First-principles data

WMnCo2 [P3m1] was studied in r²SCAN, where its largest atomic magnetic moment equals 3.69 Bohr magnetons, its magnetization equals 0.00 T, its abs(P(EF)) equals 0.00 % and its energy of the lowest non-ferromagnetic order relative to the ferromagnetic state equals -6 meV per magnetic atom.
Within r²SCAN, Ti3Ta3Mn6Ge5Si [Amm2] is found to have a largest atomic magnetic moment of 3.21 Bohr magnetons, a magnetization of 0.71 T, an abs(P(EF)) of 1 % and an energy of the lowest non-ferromagnetic order relative to the ferromagnetic state of 51 meV per magnetic atom.
Within r²SCAN, LiAgFeNbO5 [Pca21, no. 29] is found to have a largest atomic magnetic moment of 3.59 Bohr magnetons, a magnetization of 0.00 T and an energy of the lowest non-ferromagnetic order relative to the ferromagnetic state of -340 meV per magnetic atom.
LaFeSnO5 [C2/c, no. 15] was studied in r2SCAN+U+rVV10, where its largest atomic magnetic moment equals 3.75 Bohr magnetons, its magnetization equals 0.00 T and its energy of the lowest non-ferromagnetic order relative to the ferromagnetic state equals -11 meV per magnetic atom.